Computed values

Calculations on acid hydrolysis of the In–N bond in the InN cluster model In(OH)2(H2O)-NHIn(OH)2(H2O) by aqueous H3O⁺ (hydrolysis in 1 M etchant with 3 extra explicit solvent waters) with ωB97M-V/SMD//B3LYP-D4 (remark: this method missed its lab check; includes the metal's uptake of water; the metal may hold too few waters; forms with a further bridge, which can be much lower, were left out) yield an electronic energy of the transition state relative to the separated reactants (In-N breaks and H transfer) of -72.0 kJ/mol.